We ran HSE06 on Cr at the La position in hexagonal La2O3 (lowest-energy structure taken separately for each charge) (remark: the supercell may bias an open shell's anisotropy; a charge isn't stable at this strain; not checked against measurements) and found that its strain-induced shift in formation energy under +2% in-plane biaxial strain on (001), charge state q = 0 is 249 meV.